Simulation summary

Task: estimate the r2SCAN ΔSCF on r2SCAN+rVV10 geometries result for a surface Ru atom (bonded to H and 9 Ru; level with the adsorbate-free surface's top heavy atom) beside the adsorbed product of the step SiMe3(NMe2) → SiMe3* + NMe2* on bare Ru(0001) surface (areal coverage of 0.99 per square nanometer) (remark: its lab check passed, but had no case like this; the product may have lower forms).
Answer: Ru 3d5/2 core-level binding energy (CLBE, Fermi-level reference, aligned to one measured peak) 279.66 eV, EB(Ru 3d5/2) − EB(substrate Ru 3d5/2) -0.34 eV, ΔBE_initial(Ru 3d5/2) vs. substrate peak -0.29 eV and final-state relaxation term in BE(Ru 3d5/2) − BE(substrate Ru 3d5/2) -0.05 eV